DFT results

formula	space group	theory	result
LaY3Pt3Ag	Pmm2, #25	r2SCAN	magnetic moment 0.00 μB per atom
Ga2Si2O7	P21/c, #14	r2SCAN	volume 10.9 Å³ per atom
NiP2O6	C2/c, #15	r²SCAN+U	density 3.46 g/cm³; energy above competing phases -40 meV/atom
Sc6Ni16Ge7	Fm-3m	r²SCAN, quasi-harmonic to first order	mean linear thermal expansion at 300 K by r2SCAN 11.2 10⁻⁶/K; mean linear thermal expansion from 300 to 1000 K by r2SCAN 11.8 10⁻⁶/K; mean Grüneisen parameter at 300 K by r2SCAN 1.76; thermal pressure coefficient at 300 K by r2SCAN 5.18 MPa/K